SrB₆ (Pm-3m, no. 221), n-type conduction
functional: r2SCAN + spin-orbit coupling
remark: The undoped crystal's own electrons and holes change the coefficient by 10 μV/K or more up to 10¹⁹ per cm³ at 300 K, up to 10²⁰ at 600 K and up to 10²⁰ at 900 K, and the second set's often at heavier doping and lower temperature too. Those values, of which some even have their sign reversed, hang on the gap, and on giving electrons and holes the same relaxation time. r2SCAN usually makes a gap too narrow. HSE06 gives these bands a gap of 0.41 eV
Seebeck coefficient S at T = 600 K and doping concentration 1e+18 cm⁻³: 8 μV/K
Seebeck coefficient S at T = 600 K and doping concentration 1e+19 cm⁻³: -16 μV/K
Seebeck coefficient S at T = 600 K and doping concentration 1e+20 cm⁻³: -111 μV/K

K₃VO(CO₃)(O₂)₂ (Cm, no. 8), hole transport
functional: HSE06 + spin-orbit coupling
remark: The holes are so heavy that they may hop rather than move in bands, which the calculation assumes
Seebeck coefficient S at T = 600 K and doping concentration 1e+18 cm⁻³: 801 μV/K
Seebeck coefficient S at T = 600 K and doping concentration 1e+19 cm⁻³: 602 μV/K
Seebeck coefficient S at T = 600 K and doping concentration 1e+20 cm⁻³: 403 μV/K
Seebeck coefficient S at T = 600 K and doping concentration 1e+21 cm⁻³: 199 μV/K

NaSrAs (P-62m, no. 189), n-type conduction
functional: HSE06 + spin-orbit coupling
Seebeck coefficient S at T = 600 K and doping concentration 1e+18 cm⁻³: -338 μV/K
Seebeck coefficient S at T = 600 K and doping concentration 1e+19 cm⁻³: -159 μV/K
Seebeck coefficient S at T = 600 K and doping concentration 1e+20 cm⁻³: -66 μV/K

SrAg₂SiSe₄ (I222, no. 23), n-type conduction
functional: HSE06 + spin-orbit coupling
Seebeck coefficient S at T = 600 K and doping concentration 1e+18 cm⁻³: -395 μV/K
Seebeck coefficient S at T = 600 K and doping concentration 1e+19 cm⁻³: -207 μV/K
Seebeck coefficient S at T = 600 K and doping concentration 1e+20 cm⁻³: -77 μV/K

Cu₂Ga₂TeSe₃ (C2, no. 5), n-type conduction
functional: HSE06 + spin-orbit coupling
Seebeck coefficient S at T = 600 K and doping concentration 1e+18 cm⁻³: -312 μV/K
Seebeck coefficient S at T = 600 K and doping concentration 1e+19 cm⁻³: -139 μV/K
Seebeck coefficient S at T = 600 K and doping concentration 1e+20 cm⁻³: -54 μV/K

Ag₂Zn₂TeO₆ (C2/m, no. 12), hole transport
functional: HSE06 + spin-orbit coupling
Seebeck coefficient S at T = 600 K and doping concentration 1e+18 cm⁻³: 693 μV/K
Seebeck coefficient S at T = 600 K and doping concentration 1e+19 cm⁻³: 494 μV/K
Seebeck coefficient S at T = 600 K and doping concentration 1e+20 cm⁻³: 298 μV/K
Seebeck coefficient S at T = 600 K and doping concentration 1e+21 cm⁻³: 115 μV/K

ordered Hg₀.₂₅Cd₀.₇₅O (Pmn2₁, no. 31), hole transport
functional: r2SCAN + spin-orbit coupling
remark: The undoped crystal's own electrons and holes change the coefficient by 10 μV/K or more up to 10²⁰ per cm³ at 300 K, up to 10²⁰ at 600 K and up to 10²¹ at 900 K, and the second set's often at heavier doping and lower temperature too. Those values, of which some even have their sign reversed, hang on the gap, and on giving electrons and holes the same relaxation time. r2SCAN usually makes a gap too narrow. HSE06 gives these bands a gap of 0.56 eV
Seebeck coefficient S at T = 600 K and doping concentration 1e+18 cm⁻³: -68 μV/K
Seebeck coefficient S at T = 600 K and doping concentration 1e+19 cm⁻³: -55 μV/K
Seebeck coefficient S at T = 600 K and doping concentration 1e+20 cm⁻³: 103 μV/K
Seebeck coefficient S at T = 600 K and doping concentration 1e+21 cm⁻³: 134 μV/K

CsH2AsO4 (Fdd2), holes
functional: HSE06 + spin-orbit coupling
remark: The holes are so heavy that they may hop rather than move in bands, which the calculation assumes
Seebeck coefficient S at T = 600 K and doping concentration 1e+18 cm⁻³: 823 μV/K
Seebeck coefficient S at T = 600 K and doping concentration 1e+19 cm⁻³: 624 μV/K
Seebeck coefficient S at T = 600 K and doping concentration 1e+20 cm⁻³: 426 μV/K
Seebeck coefficient S at T = 600 K and doping concentration 1e+21 cm⁻³: 228 μV/K

Ag₃PS₄ (P-43n, no. 218), hole transport
functional: HSE06 + spin-orbit coupling
Seebeck coefficient S at T = 600 K and doping concentration 1e+18 cm⁻³: 709 μV/K
Seebeck coefficient S at T = 600 K and doping concentration 1e+19 cm⁻³: 511 μV/K
Seebeck coefficient S at T = 600 K and doping concentration 1e+20 cm⁻³: 315 μV/K
Seebeck coefficient S at T = 600 K and doping concentration 1e+21 cm⁻³: 134 μV/K

AgZn₃GaS₅ (P1, no. 1), hole transport
functional: r2SCAN + spin-orbit coupling
Seebeck coefficient S at T = 600 K and doping concentration 1e+18 cm⁻³: 690 μV/K
Seebeck coefficient S at T = 600 K and doping concentration 1e+19 cm⁻³: 492 μV/K
Seebeck coefficient S at T = 600 K and doping concentration 1e+20 cm⁻³: 297 μV/K
Seebeck coefficient S at T = 600 K and doping concentration 1e+21 cm⁻³: 122 μV/K

SeS (C2), electrons
functional: r2SCAN + spin-orbit coupling
Seebeck coefficient S at T = 600 K and doping concentration 1e+18 cm⁻³: -700 μV/K
Seebeck coefficient S at T = 600 K and doping concentration 1e+19 cm⁻³: -502 μV/K
Seebeck coefficient S at T = 600 K and doping concentration 1e+20 cm⁻³: -308 μV/K
Seebeck coefficient S at T = 600 K and doping concentration 1e+21 cm⁻³: -135 μV/K

CsSb₂S₄ (P-1, no. 2), hole transport
functional: HSE06 + spin-orbit coupling
Seebeck coefficient S at T = 600 K and doping concentration 1e+18 cm⁻³: 646 μV/K
Seebeck coefficient S at T = 600 K and doping concentration 1e+19 cm⁻³: 449 μV/K
Seebeck coefficient S at T = 600 K and doping concentration 1e+20 cm⁻³: 257 μV/K
Seebeck coefficient S at T = 600 K and doping concentration 1e+21 cm⁻³: 87 μV/K

Pt₅PbSi (P4/mmm, no. 123), hole transport
functional: r2SCAN + spin-orbit coupling
remark: The undoped crystal's own electrons and holes change the coefficient by 10 μV/K or more up to 10²¹ per cm³ at 300 K, up to 10²¹ at 600 K and up to 10²¹ at 900 K, and the second set's often at heavier doping and lower temperature too. Those values, of which some even have their sign reversed, hang on the overlap, and on giving electrons and holes the same relaxation time. HSE06 gives these bands no gap
Seebeck coefficient S at T = 600 K and doping concentration 1e+18 cm⁻³: -8 μV/K
Seebeck coefficient S at T = 600 K and doping concentration 1e+19 cm⁻³: -8 μV/K
Seebeck coefficient S at T = 600 K and doping concentration 1e+20 cm⁻³: -7 μV/K
Seebeck coefficient S at T = 600 K and doping concentration 1e+21 cm⁻³: -1 μV/K

cubic TiP₂O₇ (Pa-3, no. 205), n-type conduction
functional: r2SCAN + spin-orbit coupling
Seebeck coefficient S at T = 600 K and doping concentration 1e+18 cm⁻³: -729 μV/K
Seebeck coefficient S at T = 600 K and doping concentration 1e+19 cm⁻³: -531 μV/K
Seebeck coefficient S at T = 600 K and doping concentration 1e+20 cm⁻³: -334 μV/K
Seebeck coefficient S at T = 600 K and doping concentration 1e+21 cm⁻³: -146 μV/K

Ag3CrO4F (P-43m), holes
functional: r2SCAN + spin-orbit coupling
remark: The undoped crystal's own electrons and holes change the coefficient by 10 μV/K or more up to 10¹⁸ per cm³ at 900 K, and the second set's often at heavier doping and lower temperature too. Those values hang on the gap, and on giving electrons and holes the same relaxation time. r2SCAN usually makes a gap too narrow. HSE06 gives these bands a gap of 2.45 eV
Seebeck coefficient S at T = 600 K and doping concentration 1e+18 cm⁻³: 730 μV/K
Seebeck coefficient S at T = 600 K and doping concentration 1e+19 cm⁻³: 532 μV/K
Seebeck coefficient S at T = 600 K and doping concentration 1e+20 cm⁻³: 335 μV/K
Seebeck coefficient S at T = 600 K and doping concentration 1e+21 cm⁻³: 151 μV/K

SrZrGeO₅ (C2/c, no. 15), n-type conduction
functional: r2SCAN + spin-orbit coupling
Seebeck coefficient S at T = 600 K and doping concentration 1e+18 cm⁻³: -508 μV/K
Seebeck coefficient S at T = 600 K and doping concentration 1e+19 cm⁻³: -312 μV/K
Seebeck coefficient S at T = 600 K and doping concentration 1e+20 cm⁻³: -136 μV/K
Seebeck coefficient S at T = 600 K and doping concentration 1e+21 cm⁻³: -38 μV/K

Ba₃Sc₂WO₉ (P-3m1, no. 164), n-type conduction
functional: r2SCAN + spin-orbit coupling
Seebeck coefficient S at T = 600 K and doping concentration 1e+18 cm⁻³: -733 μV/K
Seebeck coefficient S at T = 600 K and doping concentration 1e+19 cm⁻³: -535 μV/K
Seebeck coefficient S at T = 600 K and doping concentration 1e+20 cm⁻³: -342 μV/K
Seebeck coefficient S at T = 600 K and doping concentration 1e+21 cm⁻³: -158 μV/K

C₂H₂N₈O₃Pb (C2/c, no. 15), n-type conduction
functional: r2SCAN + spin-orbit coupling
Seebeck coefficient S at T = 600 K and doping concentration 1e+18 cm⁻³: -723 μV/K
Seebeck coefficient S at T = 600 K and doping concentration 1e+19 cm⁻³: -524 μV/K
Seebeck coefficient S at T = 600 K and doping concentration 1e+20 cm⁻³: -326 μV/K
Seebeck coefficient S at T = 600 K and doping concentration 1e+21 cm⁻³: -132 μV/K

AlVO4 (C2221), holes
functional: HSE06 + spin-orbit coupling
Seebeck coefficient S at T = 600 K and doping concentration 1e+18 cm⁻³: 819 μV/K
Seebeck coefficient S at T = 600 K and doping concentration 1e+19 cm⁻³: 621 μV/K
Seebeck coefficient S at T = 600 K and doping concentration 1e+20 cm⁻³: 422 μV/K
Seebeck coefficient S at T = 600 K and doping concentration 1e+21 cm⁻³: 223 μV/K

ZnTaO₃F (P-1, no. 2), n-type conduction
functional: r2SCAN + spin-orbit coupling
Seebeck coefficient S at T = 600 K and doping concentration 1e+18 cm⁻³: -726 μV/K
Seebeck coefficient S at T = 600 K and doping concentration 1e+19 cm⁻³: -528 μV/K
Seebeck coefficient S at T = 600 K and doping concentration 1e+20 cm⁻³: -331 μV/K
Seebeck coefficient S at T = 600 K and doping concentration 1e+21 cm⁻³: -144 μV/K

In₂S (P31m, no. 157), n-type conduction
functional: HSE06 + spin-orbit coupling
Seebeck coefficient S at T = 600 K and doping concentration 1e+18 cm⁻³: 67 μV/K
Seebeck coefficient S at T = 600 K and doping concentration 1e+19 cm⁻³: 66 μV/K
Seebeck coefficient S at T = 600 K and doping concentration 1e+20 cm⁻³: 46 μV/K
Seebeck coefficient S at T = 600 K and doping concentration 1e+21 cm⁻³: -71 μV/K

Mg₃SeS₂ (Cc, no. 9), n-type conduction
functional: r2SCAN + spin-orbit coupling
Seebeck coefficient S at T = 600 K and doping concentration 1e+18 cm⁻³: -416 μV/K
Seebeck coefficient S at T = 600 K and doping concentration 1e+19 cm⁻³: -227 μV/K
Seebeck coefficient S at T = 600 K and doping concentration 1e+20 cm⁻³: -110 μV/K

PtN₂S₂ (C2/m, no. 12), hole transport
functional: HSE06 + spin-orbit coupling
Seebeck coefficient S at T = 600 K and doping concentration 1e+18 cm⁻³: 852 μV/K
Seebeck coefficient S at T = 600 K and doping concentration 1e+19 cm⁻³: 653 μV/K
Seebeck coefficient S at T = 600 K and doping concentration 1e+20 cm⁻³: 455 μV/K
Seebeck coefficient S at T = 600 K and doping concentration 1e+21 cm⁻³: 256 μV/K

marcasite-type OsAs₂, n-type conduction
functional: r2SCAN + spin-orbit coupling
remark: The undoped crystal's own electrons and holes change the coefficient by 10 μV/K or more up to 10¹⁸ per cm³ at 600 K and up to 10¹⁹ at 900 K, and the second set's often at heavier doping and lower temperature too. Those values hang on the gap, and on giving electrons and holes the same relaxation time. r2SCAN usually makes a gap too narrow. HSE06 gives these bands a gap of 1.20 eV
Seebeck coefficient S at T = 600 K and doping concentration 1e+18 cm⁻³: -675 μV/K
Seebeck coefficient S at T = 600 K and doping concentration 1e+19 cm⁻³: -513 μV/K
Seebeck coefficient S at T = 600 K and doping concentration 1e+20 cm⁻³: -318 μV/K
Seebeck coefficient S at T = 600 K and doping concentration 1e+21 cm⁻³: -139 μV/K

SrY₂Si₂S₈ (Cc, no. 9), hole transport
functional: HSE06 + spin-orbit coupling
remark: The holes are so heavy that they may hop rather than move in bands, which the calculation assumes
Seebeck coefficient S at T = 600 K and doping concentration 1e+18 cm⁻³: 741 μV/K
Seebeck coefficient S at T = 600 K and doping concentration 1e+19 cm⁻³: 543 μV/K
Seebeck coefficient S at T = 600 K and doping concentration 1e+20 cm⁻³: 344 μV/K
Seebeck coefficient S at T = 600 K and doping concentration 1e+21 cm⁻³: 146 μV/K

BaMgF₄ (Cmcm, no. 63), n-type conduction
functional: r2SCAN + spin-orbit coupling
Seebeck coefficient S at T = 600 K and doping concentration 1e+18 cm⁻³: -498 μV/K
Seebeck coefficient S at T = 600 K and doping concentration 1e+19 cm⁻³: -302 μV/K
Seebeck coefficient S at T = 600 K and doping concentration 1e+20 cm⁻³: -127 μV/K

orthorhombic perovskite LaGaO₃, n-type conduction
functional: r2SCAN + spin-orbit coupling
Seebeck coefficient S at T = 600 K and doping concentration 1e+18 cm⁻³: -488 μV/K
Seebeck coefficient S at T = 600 K and doping concentration 1e+19 cm⁻³: -293 μV/K
Seebeck coefficient S at T = 600 K and doping concentration 1e+20 cm⁻³: -120 μV/K

ScAlF6 (Fm-3m), holes
functional: HSE06 + spin-orbit coupling
Seebeck coefficient S at T = 600 K and doping concentration 1e+18 cm⁻³: 867 μV/K
Seebeck coefficient S at T = 600 K and doping concentration 1e+19 cm⁻³: 669 μV/K
Seebeck coefficient S at T = 600 K and doping concentration 1e+20 cm⁻³: 470 μV/K
Seebeck coefficient S at T = 600 K and doping concentration 1e+21 cm⁻³: 271 μV/K

ThSe₃ (P2₁/m, no. 11), n-type conduction
functional: r2SCAN + spin-orbit coupling
Seebeck coefficient S at T = 600 K and doping concentration 1e+18 cm⁻³: -650 μV/K
Seebeck coefficient S at T = 600 K and doping concentration 1e+19 cm⁻³: -452 μV/K
Seebeck coefficient S at T = 600 K and doping concentration 1e+20 cm⁻³: -258 μV/K
Seebeck coefficient S at T = 600 K and doping concentration 1e+21 cm⁻³: -93 μV/K

TeSe₅ (C2, no. 5), n-type conduction
functional: HSE06 + spin-orbit coupling
Seebeck coefficient S at T = 600 K and doping concentration 1e+18 cm⁻³: -479 μV/K
Seebeck coefficient S at T = 600 K and doping concentration 1e+19 cm⁻³: -288 μV/K
Seebeck coefficient S at T = 600 K and doping concentration 1e+20 cm⁻³: -146 μV/K
Seebeck coefficient S at T = 600 K and doping concentration 1e+21 cm⁻³: -87 μV/K

Sc₂Te₃ (R-3, no. 148), hole transport
functional: r2SCAN + spin-orbit coupling
remark: The undoped crystal's own electrons and holes change the coefficient by 10 μV/K or more up to 10¹⁸ per cm³ at 300 K, up to 10¹⁹ at 600 K and up to 10²⁰ at 900 K, and the second set's often at heavier doping and lower temperature too. Those values hang on the gap, and on giving electrons and holes the same relaxation time. r2SCAN usually makes a gap too narrow. HSE06 gives these bands a gap of 0.56 eV
Seebeck coefficient S at T = 600 K and doping concentration 1e+18 cm⁻³: 124 μV/K
Seebeck coefficient S at T = 600 K and doping concentration 1e+19 cm⁻³: 159 μV/K
Seebeck coefficient S at T = 600 K and doping concentration 1e+20 cm⁻³: 100 μV/K

ordered Mg₀.₇₅Zn₀.₂₅O (P4/mmm, no. 123), hole transport
functional: r2SCAN + spin-orbit coupling
Seebeck coefficient S at T = 600 K and doping concentration 1e+18 cm⁻³: 667 μV/K
Seebeck coefficient S at T = 600 K and doping concentration 1e+19 cm⁻³: 469 μV/K
Seebeck coefficient S at T = 600 K and doping concentration 1e+20 cm⁻³: 271 μV/K
Seebeck coefficient S at T = 600 K and doping concentration 1e+21 cm⁻³: 82 μV/K